{"compound": "HCl-loaded (1.0 per nm²) GaN(10-10) with one NH2 bound to each top Ga and one H bound to each top N", "system": "reaction HCl(g) → HCl(surface, split or whole), 0.99 nm² supercell", "method": "HSE06//r²SCAN+rVV10", "remark": "not checked against measurements", "mean reaction energy between zero coverage and this coverage [eV]": -1.36}
{"compound": "surface obtained by adsorbing 3.4 HCl per nm² on bare a-InGaZnO4", "system": "reaction HCl(g) → HCl(surface, split or whole), 1.16 nm² supercell", "method": "r²SCAN+rVV10", "remark": "not checked against measurements; a rebuilt layer, which a real surface needn't reach; one patch of a glass that a learned potential made", "mean reaction energy between zero coverage and this coverage [eV]": -2.44, "avg. reaction energy, initial coverage 1.7 nm⁻², final coverage as stated [eV]": -2.47}
{"compound": "β-Si3N4(10-10) with 4.5 NH2 and 4.5 NH per nm², after adsorbing 3.0 HF per nm²", "system": "reaction HF(g) → HF(surface, split or whole), 1.32 nm² supercell", "method": "rev-vdW-DF2//r²SCAN+rVV10", "remark": "not checked against measurements", "mean reaction energy between zero coverage and this coverage [eV]": -1.46, "avg. reaction energy, initial coverage 1.5 nm⁻², final coverage as stated [eV]": -1.41}
{"compound": "Si(111) slab with I surface coverage of 11.7 atoms per square nanometre, built from the bare (2×2) surface with adatoms and rest atoms", "system": "reaction HI(g) → I(surface) + 1/2 H2(g), 1.53 nm² supercell", "method": "r²SCAN+rVV10", "remark": "this method missed its lab check on metals; a rebuilt layer, which a real surface needn't reach", "mean reaction energy between zero coverage and this coverage [eV]": -1.11}
{"compound": "H/Si0.5Ge0.5(100)-p(2×2) (buckled dimers) at 3.3 H nm⁻², from the clean surface", "system": "reaction H(g) → H(surface), 1.23 nm² supercell", "method": "HSE06//r²SCAN+rVV10", "remark": "r2SCAN+rVV10 missed its lab check on metals; one random arrangement of the alloy", "mean reaction energy between zero coverage and this coverage [eV]": -3.09}
{"compound": "Ge(100)-(2×1) with one OH and one H on each dimer, all OH on the same side of the dimer row, after replacing 2.3 OH per nm² by F", "system": "reaction OH(surface) + 1/2 F2(g) → F(surface) + 1/2 O2(g) + 1/2 H2(g), 1.28 nm² supercell", "method": "RPBE//r²SCAN+rVV10", "remark": "r2SCAN+rVV10 missed its lab check on metals", "mean reaction energy between zero coverage and this coverage [eV]": -0.65}
{"compound": "hydroxyl-terminated MgO(111) slab with 13.1 bridging OH per nm², modified by substituting F for 6.6 OH per nm²", "system": "reaction OH(surface) + HF(g) → F(surface) + H2O(g), 0.92 nm² supercell", "method": "RPBE//r²SCAN+rVV10", "remark": "not checked against measurements", "mean reaction energy between zero coverage and this coverage [eV]": -0.94, "avg. reaction energy, initial coverage 3.3 nm⁻², final coverage as stated [eV]": -0.86}
{"compound": "rearranged fluorinated (0001) surface of hexagonal La2O3, with F, after O → 2 F exchange at 2.5 O per nm²", "system": "reaction O(surface) + 2 HF(g) → 2 F(surface) + H2O(g), 1.20 nm² supercell", "method": "RPBE//r²SCAN+rVV10", "remark": "not checked against measurements; a rebuilt layer, which a real surface needn't reach", "mean reaction energy between zero coverage and this coverage [eV]": -1.60, "avg. reaction energy, initial coverage 1.7 nm⁻², final coverage as stated [eV]": -1.91}